Simulation summary

[HSE06 on r2SCAN geometries] non-crystalline In-Ga oxide of metal composition In:Ga = 1:5, O atom (of those within 4 Å) whose 1s level changes most at an O vacancy holding one H (charge +1) (remark: such values missed their lab check; a learned potential made the glass; some sites include a lasting rearrangement of the glass): absolute value of C_Q(¹⁷O), averaged over 6 sites = 4.51 MHz, 6-site minimum of the magnitude of C_Q = eQV_zz/h for O-17 = 1.82 MHz, 6-site maximum of the magnitude of C_Q = eQV_zz/h for O-17 = 5.94 MHz, 1σ spread in the magnitude of C_Q(¹⁷O) across 6 sites = 1.60 MHz
[DFT (r2SCAN)] underdense amorphous InGaZnO4 of density 5.24 g/cm³, O atom (of those within 4 Å) whose 1s level changes most at an O vacancy (charge +2) (remark: such values missed their lab check; a learned potential made the glass; some sites aren't minima in HSE06; most sites include a lasting rearrangement of the glass): absolute value of C_Q(¹⁷O), averaged over 32 sites = 4.43 MHz, 32-site minimum of the magnitude of C_Q = eQV_zz/h for O-17 = 1.90 MHz, 32-site maximum of the magnitude of C_Q = eQV_zz/h for O-17 = 7.07 MHz, 1σ spread in the magnitude of C_Q(¹⁷O) across 32 sites = 1.50 MHz, average absolute ¹⁷O quadrupole coupling constant C_Q for the 3 sites where O is bonded to 1 Ga and 2 Zn = 5.60 MHz, size of the quadrupole coupling C_Q of ¹⁷O (mean over the 3 sites where it's bonded to 2 In, 1 Ga and 1 Zn) = 2.82 MHz
[DFT (r2SCAN)] non-crystalline Ga-Zn oxide of metal composition Ga:Zn = 1:5, hydroxyl's O at interstitial H (charge -1; with two electrons trapped on metals) (remark: such values missed their lab check; a learned potential made the glass; some sites may ionize in a larger cell; most sites include a lasting rearrangement of the glass; most sites are probably less stable than at charge +1): absolute value of C_Q(¹⁷O), averaged over 8 sites = 5.31 MHz, 8-site minimum of the magnitude of C_Q = eQV_zz/h for O-17 = 4.61 MHz, 8-site maximum of the magnitude of C_Q = eQV_zz/h for O-17 = 6.81 MHz, 1σ spread in the magnitude of C_Q(¹⁷O) across 8 sites = 0.71 MHz
[HSE06 on r2SCAN geometries] In2O3 (amorphous), O atom (of those within 4 Å) whose 1s level changes most at interstitial H (charge -1) (remark: such values missed their lab check; a learned potential made the glass; some sites include a lasting rearrangement of the glass; most sites probably have a lower form): absolute value of C_Q(¹⁷O), averaged over 16 sites = 3.43 MHz, 16-site minimum of the magnitude of C_Q = eQV_zz/h for O-17 = 1.56 MHz, 16-site maximum of the magnitude of C_Q = eQV_zz/h for O-17 = 5.14 MHz, 1σ spread in the magnitude of C_Q(¹⁷O) across 16 sites = 1.20 MHz, size of the quadrupole coupling C_Q of ¹⁷O (mean over the 6 sites where it's bonded to 3 In) = 4.72 MHz, size of the quadrupole coupling C_Q of ¹⁷O (mean over the 10 sites where it's bonded to 4 In) = 2.65 MHz